r2SCAN+D3(BJ) gives PtO2 in P6_3mc, No. 186 (+1% equibiaxial strain in (0001)) (remark: doubtful) a lattice contribution to the c-axis thermal conductivity at 300 K of 4.247 W/mK. r²SCAN gives Mg2CdZnS4 in I-42m, No. 121 (remark: doubtful) a lattice contribution to the c-axis thermal conductivity at 300 K of 7.937 W/mK. r²SCAN predicts that Hg4ZnS5 in R3m (remark: doubtful) has a lattice contribution to the c-axis thermal conductivity at 300 K of 0.562 W/mK. PBEsol predicts that In2Al2PSb3 in R3m, No. 160 (remark: doubtful) has a lattice contribution to the c-axis thermal conductivity at 300 K of 3.237 W/mK.